{"compound": "CrNa2O2F", "space_group": "P-3m1, #164", "method": "PBE+U", "net magnetic moment [μB/atom]": 0.50}